DFT results

Ta$_3$B$_2$Si (space group P-3m1, no. 164)
functional: PET-OMAD-S (machine-learned potential)
formation energy: -0.49 eV per atom

ThVB$_4$ (space group Cmmm, no. 65)
functional: GGA-PBEsol
density of states within about 0.4 eV of the Fermi level: 0.268 states/eV per atom
shear modulus (Hill average): 193.3 GPa
Young's modulus (Hill average): 450.9 GPa
Poisson's ratio (Hill average): 0.166
longitudinal speed of sound in a polycrystal: 7.565 km/s
transverse speed of sound in a polycrystal: 4.787 km/s

SnS, sheet
functional: GGA-PBE
mean distance to the nearest neighbour: 2.729 Å
height between the outermost atoms: 2.423 Å
lattice constant a: 4.891 Å
mean distance from the S site to its 4 nearest neighbours: 2.729 Å

MnP-type IrSi, +2.25% [100]/[010] shear strain
functional: GGA-PBE
mean distance to the nearest neighbour: 2.415 Å
shortest distance from Ir to its first shell of neighbours: 2.415 Å
longest distance from Ir to its first shell of neighbours: 2.601 Å

FeCo2NiAl8 (space group P4/mmm), at 4 GPa
functional: GGA-PBEsol
lattice constant a: 5.568 Å
lattice constant c: 5.556 Å
density: 4.321 g/cm³
mean distance to the nearest neighbour: 2.406 Å

MgZn$_2$S$_3$ (space group P3m1, no. 156)
functional: GGA-PBEsol
volume: 20.3 Å³ per atom

CsMoMn3O9 (space group P-6c2)
functional: PBE+U
lattice constant a: 7.508 Å
lattice constant c: 10.11 Å

AuAg$_2$AsS$_4$ (space group P-42m, no. 111)
functional: WC
remark: doubtful
density of states within about 0.2 eV of the Fermi level: 0.380 states/eV per atom

Ta5NbN6 (space group Cm), +3% uniaxial strain along [100]
functional: PET-MAD-S 1.6 (machine-learned potential)
energy relative to the unstrained cell: 12.14 meV/atom
uniaxial stress, positive in tension: 11.31 GPa

Ta$_2$S$_5$ (space group I4/mmm, no. 139)
functional: WC
lowest optical phonon at the zone centre (negative if imaginary): -60.50 cm⁻¹

ordered Ta$_{2.5}$Nb$_{0.5}$Sb (space group P-4m2, no. 115), -1% equibiaxial strain in (001)
functional: DFT-LDA
computed band gap: 0.00 eV

HfSnPt$_2$S$_8$ (space group C2/m, no. 12)
functional: PET-OMat-S (machine-learned potential)
formation energy: -0.63 eV per atom

HfWSiPd (space group Pmmm, no. 47), under an applied pressure of 2.5 GPa
functional: GGA-PBE
lattice constant a: 3.470 Å
lattice constant b: 4.212 Å
lattice constant c: 4.360 Å
density: 12.95 g/cm³
mean distance to the nearest neighbour: 2.729 Å
shortest distance from W to its first shell of neighbours: 2.729 Å

Fe$_2$CoNi (space group P4/mmm, no. 123)
functional: GGA-PBEsol
magnetic moment: 1.93 μB per atom

MoSiAs (space group P4/nmm, no. 129)
functional: BLYP
volume: 16.6 Å³ per atom

BaSr2Sn3O9 (space group P4/mmm)
functional: HSE06@PBE
computed smallest direct gap: 3.576 eV

ordered Sb$_2$S$_{1.5}$Se$_{1.5}$, sheet
functional: vdW-DF2
ionization energy: 6.14 eV

InGe$_2$SbTe$_5$ (space group P3m1, no. 156)
functional: SCAN
remark: doubtful: it includes the strain energy of another functional's geometry
formation energy: -0.13 eV per atom

YCrGe$_3$ (space group P6$_3$/mmc, no. 194)
functional: GGA-PBEsol
density: 6.838 g/cm³
mean distance to the nearest neighbour: 2.555 Å
lattice constant a: 6.005 Å
lattice constant c: 5.580 Å
mean distance from the Y site to its 12 nearest neighbours: 3.083 Å

ordered Hf$_{0.5}$Zr$_{0.5}$O$_2$, sheet, uniaxially strained in-plane by -1%, normal to a shortest lattice vector
functional: GGA-PBEsol
electron affinity: 3.38 eV

Sn$_5$MgO$_6$ (space group Pm, no. 6)
functional: HSE06@PBE
computed smallest direct gap: 2.498 eV

V$_3$W$_4$N$_7$ (space group P3m1, no. 156)
functional: r²SCAN
volume: 9.5 Å³ per atom

HfTiPtSe$_6$ (space group P3m1, no. 156), +4.5% equibiaxial strain in (0001)
functional: PBE+D3(BJ)
energy relative to the unstrained cell: 36.93 meV/atom
mean in-plane stress, positive in tension: 5.771 GPa

Hf$_3$V$_2$CN$_4$ (space group R-3m, no. 166)
functional: DFT-LDA
density of states within about 0.2 eV of the Fermi level: 0.460 states/eV per atom